First-principles data

With PET-MAD-S 1.6 (machine-learned potential), we obtain for K$_{2}$RbFrOBr$_{2}$ in I4mm, no. 107 a G$_{Hill}$ of 7.04 GPa, a VRH Young's modulus of 17.74 GPa, an elastic constant C$_{11}$ of 27.27 GPa, an elastic constant C$_{12}$ of 8.94 GPa, an elastic constant C$_{13}$ of 5.85 GPa and an elastic constant C$_{33}$ of 17.93 GPa.